Simulation summary

Formula & Case & Theory & Remark & Result \\
\hline
reactant adduct of the vapor-phase abstraction step MoCl$_{4}$ + SiH$_{3}$ → MoCl$_{3}$ + SiH$_{3}$Cl & quartet PES & ωB97X-D3(BJ) & - & S − S(separated reactants) at 298 K and 1 bar -148.3 J/(mol K); molybdenum–silicon interatomic distance for the additional bond joining the reactants 2.72 Å; order of the additional molybdenum-silicon bond between the two reacting species from Mayer analysis 0.47; sum of Hirshfeld charges on the atoms of the first reactant -0.08 e; spin density summed over the first reactant's atoms 2.54 \\
reactant complex for HfI$_{4}$ + Si(OH)$_{2}$(OSiH$_{3}$)$_{2}$ → Hf(OSi(OH)(OSiH$_{3}$)$_{2}$)I3 + HI in the gas phase & singlet; second reactant: a molecular model of a geminal silanol; surface modeled: silica & ωB97X-D3(BJ) & - & S − S(separated reactants) at 298 K and 1 bar -215.8 J/(mol K); hafnium–oxygen interatomic distance for the additional bond joining the reactants 2.32 Å; order of the additional hafnium-oxygen bond between the two reacting species from Mayer analysis 0.29; sum of Hirshfeld charges on the atoms of the first reactant -0.21 e \\
post-abstraction complex for RuOF$_{4}$ + SiCl$_{3}$ → RuOF$_{3}$ + SiCl$_{3}$F (gas phase) & doublet spin state & ωB97X-D3(BJ) & - & S − S(separated reactants) at 298 K and 1 bar -140.7 J/(mol K); sum of Hirshfeld charges on the atoms of the first reactant -0.27 e; spin density summed over the first reactant's atoms 1.00 \\
pre-reaction complex of the gas-phase protolysis AlF$_{3}$ + HI → AlF$_{2}$I + HF & in the singlet electronic state & ωB97X-D3(BJ) & - & S − S(separated reactants) at 298 K and 1 bar -108.5 J/(mol K); sum of Hirshfeld charges on the atoms of the first reactant -0.34 e \\
the product complex of the gas-phase ligand exchange TiF4 + AlCl3 → TiClF3 + AlCl2F & singlet & ωB97X-D3(BJ) & - & S − S(separated reactants) at 298 K and 1 bar -153.5 J/(mol K); fluorine–aluminum interatomic distance for the additional bond joining the reactants 1.78 Å; order of the additional fluorine-aluminum bond between the two reacting species from Mayer analysis 0.66; sum of Hirshfeld charges on the atoms of the first reactant -0.05 e \\
product complex (PC) for RuF5 + N2H4 → Ru(NH2NH)F4 + HF (protolysis, gas phase) & quartet & ωB97X-D3(BJ) & spin-contaminated & S − S(separated reactants) at 298 K and 1 bar -133.8 J/(mol K); sum of Hirshfeld charges on the atoms of the first reactant -0.47 e; spin density summed over the first reactant's atoms 3.49 \\
pre-reaction complex of the gas-phase protolysis GaF$_{3}$ + HI → GaF$_{2}$I + HF & in the singlet electronic state & ωB97X-D3(BJ) & - & S − S(separated reactants) at 298 K and 1 bar -98.4 J/(mol K); sum of Hirshfeld charges on the atoms of the first reactant -0.34 e \\
reactant complex of the gas-phase protolysis ZnCl2 + HN(CH3)2 → Zn(N(CH3)2)Cl + HCl & in the singlet electronic state & ωB97X-D3(BJ) & - & S − S(separated reactants) at 298 K and 1 bar -131.5 J/(mol K); sum of Hirshfeld charges on the atoms of the first reactant -0.26 e \\
the reactant complex of the gas-phase insertion Al(CH3)2Cl + SiCl2 → Al(SiCl3)(CH3)2 & singlet & ωB97X-D3(BJ) & - & S − S(separated reactants) at 298 K and 1 bar -176.7 J/(mol K); aluminum–chlorine interatomic distance for the additional bond joining the reactants 2.31 Å; order of the additional aluminum-chlorine bond between the two reacting species from Mayer analysis 0.60; sum of Hirshfeld charges on the atoms of the first reactant 0.01 e \\
pre-reaction complex of the gas-phase protolysis MoCl$_{4}$ + CH$_{3}$OH → Mo(CH$_{3}$O)Cl$_{3}$ + HCl & triplet spin state & ωB97X-D3(BJ) & - & S − S(separated reactants) at 298 K and 1 bar -145.4 J/(mol K); sum of Hirshfeld charges on the atoms of the first reactant -0.19 e; spin density summed over the first reactant's atoms 1.96 \\
the reactant complex of the gas-phase abstraction Ru(PhEt)(chd) + OH → Ru(cyclo[C(CH2CH2)CHCHCHCHCH])(chd) + H2O & doublet; PhEt: ethylbenzene, chd: 1,3-cyclohexadiene & ωB97X-D3(BJ) & - & S − S(separated reactants) at 298 K and 1 bar -116.5 J/(mol K); ruthenium–oxygen interatomic distance for the additional bond joining the reactants 1.95 Å; order of the additional ruthenium-oxygen bond between the two reacting species from Mayer analysis 0.83; sum of Hirshfeld charges on the atoms of the first reactant 0.31 e; spin density summed over the first reactant's atoms 0.96 \\
the reactant complex of the gas-phase oxidative addition RhCl(PF3) + CH3CH2I → Rh(C2H5)ClI(PF3) & triplet & ωB97X-D3(BJ) & - & S − S(separated reactants) at 298 K and 1 bar -153.1 J/(mol K); sum of Hirshfeld charges on the atoms of the first reactant -0.20 e; spin density summed over the first reactant's atoms 1.87 \\
prereaction complex for the Si(NH$_{2}$)$_{3}$(OSi(OCH$_{3}$)$_{2}$(CH$_{2}$CH$_{2}$CH$_{3}$)) + CH$_{3}$OH channel of the gas-phase Si(OCH$_{3}$)$_{3}$(CH$_{2}$CH$_{2}$CH$_{3}$) + Si(OH)(NH$_{2}$)$_{3}$ reaction & singlet; second reactant: a molecular model of a silanol on nitride; surface modeled: silicon nitride & ωB97X-D3(BJ) & - & S − S(separated reactants) at 298 K and 1 bar -176.8 J/(mol K); sum of Hirshfeld charges on the atoms of the first reactant 0.08 e \\
the product complex of the gas-phase ligand exchange SiBr4 + AlH(CH3)2 → SiHBr3 + Al(CH3)2Br & singlet & ωB97X-D3(BJ) & - & S − S(separated reactants) at 298 K and 1 bar -149.8 J/(mol K); bromine–aluminum interatomic distance for the additional bond joining the reactants 2.72 Å; order of the additional bromine-aluminum bond between the two reacting species from Mayer analysis 0.29; sum of Hirshfeld charges on the atoms of the first reactant 0.00 e \\
product complex of the gas-phase protolysis RhCp(CO)2 + CH3OH → Rh(CH3O)(CO)2 + CpH & in the singlet electronic state & ωB97X-D3(BJ) & - & S − S(separated reactants) at 298 K and 1 bar -159.3 J/(mol K); sum of Hirshfeld charges on the atoms of the first reactant 0.28 e \\
intermediate of the gas-phase oxidative addition Mo(CH2CHCH2)Cp(CO) + H2 → MoH2(CH2CHCH2)Cp(CO) & spin multiplicity 1, containing both the breaking and the forming bonds & ωB97X-D3(BJ) & - & S − S(separated reactants) at 298 K and 1 bar -121.8 J/(mol K); sum of Hirshfeld charges on the atoms of the first reactant -0.01 e \\